Calculated properties

HSE06 (partly with r2SCAN force constants) + T-matrix and Boltzmann transport run on cubic InAs (space group F-43m), phosphorus-on-indium substitution, defect charge +2, concentration 1e20 cm⁻³, carrier-phonon scattering not included (remark: the same calculation in r2SCAN missed its lab check on dopants that give free carriers; the defect's scattering is probably a little low) finished: κ_lat at 300 K with the defect modeled as a pure force-constant perturbation = 19.6 W/mK
r2SCAN + T-matrix and Boltzmann transport run on zincblende AlAs, titanium-on-aluminum substitution, defect charge +1, concentration 1e20 cm⁻³, carrier-phonon scattering not included (remark: this method missed its lab check on dopants that give free carriers; the defect's scattering is probably a little low) finished: κ_lat at 300 K with the defect modeled as a pure force-constant perturbation = 48.4 W/mK
PBEsol (partly with r2SCAN force constants) + T-matrix and Boltzmann transport run on α-Al2O3, interstitial iron, q = +2, defect density 1×10²⁰ cm⁻³, without phonon-carrier scattering, orientational average (remark: the same calculation in r2SCAN missed its lab check on dopants that give free carriers; the defect's scattering is probably a little low) finished: lattice thermal conductivity at 300 K with defect scattering from force-constant changes only (defect mass neglected) = 30.3 W/mK
r2SCAN + T-matrix and Boltzmann transport run on 4H-SiC (space group P63mc), tin-on-silicon substitution, 4H phase, 1×10^20 cm^-3 neutral defects on hexagonal Si sites, average over crystal directions (remark: this method missed its lab check) finished: κL (300 K, defect mass perturbation only) = 169 W/mK, κ_lat at 300 K with the defect modeled as a pure force-constant perturbation = 349 W/mK
PBEsol (partly with r2SCAN force constants) + T-matrix and Boltzmann transport run on wurtzite BeO (space group P63mc), N on O's site, neutral, 1 unpaired electron, 1e20 defects/cm³, averaged over directions (remark: the same calculation in r2SCAN missed its lab check; leaves out scattering by the defect's spin or reorientation) finished: κL (300 K, defect mass perturbation only) = 366 W/mK, κ_lat at 300 K with the defect modeled as a pure force-constant perturbation = 187 W/mK
HSE06 (partly with r2SCAN force constants) + T-matrix and Boltzmann transport run on C (space group Fd-3m), substitutional iron impurity, uncharged defects, concentration 1×10^20 cm^-3 (remark: the same calculation in r2SCAN missed its lab check; from a small supercell, whose images affect the defect strongly) finished: κL (300 K, defect mass perturbation only) = 749 W/mK, κ_lat at 300 K with the defect modeled as a pure force-constant perturbation = 1160 W/mK
PBEsol (partly with r2SCAN force constants) + T-matrix and Boltzmann transport run on AlSb (space group F-43m), B on Al's site, neutral, 1e20 defects/cm³ (remark: the same calculation in r2SCAN missed its lab check) finished: κL (300 K, defect mass perturbation only) = 39.6 W/mK, κ_lat at 300 K with the defect modeled as a pure force-constant perturbation = 28.3 W/mK
PBEsol (partly with r2SCAN force constants) + T-matrix and Boltzmann transport run on ZnInGaO4 (space group R3m), vanadium-on-gallium substitution, ordered cell, q = +2, no phonon-electron scattering, n_def = 1e20 cm⁻³, isotropic average (remark: the same calculation in r2SCAN missed its lab check on dopants that give free carriers; the defect's scattering is probably a little low; the real, disordered material conducts heat much less well) finished: kL (T = 300 K, boundary scattering length 20 nm) = 4.94 W/mK, kL (T = 300 K, boundary scattering length 100 nm) = 8.73 W/mK, kL (T = 300 K, boundary scattering length 1000 nm) = 14.9 W/mK
r2SCAN + T-matrix and Boltzmann transport run on monoclinic HfO2 (space group P21/c), magnesium-on-hafnium substitution, charge state -2, free-carrier scattering neglected, directionally averaged (remark: this method missed its lab check on dopants that give free carriers; the defect's scattering is probably a little low; the host's anharmonic force constants fit less well than usual) finished: phonon thermal conductivity at 300 K and a defect density of 1 × 10¹⁷ cm⁻³ = 13.0 W/mK, phononic thermal conductivity at 300 K with 1 × 10¹⁸ defects per cubic centimeter = 13.0 W/mK, lattice thermal conductivity (LTC) with 1 × 10^19 defects/cm^3 at T = 300 K = 12.8 W/mK, phonon thermal conductivity at 300 K and a defect density of 1 × 10²⁰ cm⁻³ = 10.9 W/mK, 300 K lattice thermal conductivity at a defect density of 1E21 cm-3 = 5.97 W/mK
PBEsol (partly with r2SCAN force constants) + T-matrix and Boltzmann transport run on ZB InP, phosphorus monovacancy (V_P), charge state +1, free-carrier scattering neglected (remark: the same calculation in r2SCAN missed its lab check on dopants that give free carriers; the defect's scattering is probably a little low; a lower structure may have been missed; this charge state may not be the stable one; rough, as an atom is too loosely held to be harmonic) finished: phonon thermal conductivity at 300 K and a defect density of 1 × 10¹⁷ cm⁻³ = 50.2 W/mK, phononic thermal conductivity at 300 K with 1 × 10¹⁸ defects per cubic centimeter = 44.4 W/mK, lattice thermal conductivity (LTC) with 1 × 10^19 defects/cm^3 at T = 300 K = 27.4 W/mK, phonon thermal conductivity at 300 K and a defect density of 1 × 10²⁰ cm⁻³ = 11.1 W/mK
PBEsol (partly with r2SCAN force constants) + T-matrix and Boltzmann transport run on diamond cubic Si, substitutional oxygen impurity, charge state 0, off-center O resembling a vacancy-interstitial pair, defect density 1e20 cm⁻³ (remark: the same calculation in r2SCAN missed its lab check; from a small supercell, whose images affect the defect strongly) finished: kL (T = 300 K, boundary scattering length 20 nm) = 10.1 W/mK, kL (T = 300 K, boundary scattering length 100 nm) = 16.2 W/mK, kL (T = 300 K, boundary scattering length 1000 nm) = 21.9 W/mK
r2SCAN + T-matrix and Boltzmann transport run on wurtzite InN (space group P63mc), aluminum-on-indium substitution, charge state 0, defect concentration 1×10²⁰ cm⁻³, orientational average (remark: this method missed its lab check) finished: kL (T = 300 K, boundary scattering length 20 nm) = 9.88 W/mK, kL (T = 300 K, boundary scattering length 100 nm) = 21.5 W/mK, kL (T = 300 K, boundary scattering length 1000 nm) = 41.3 W/mK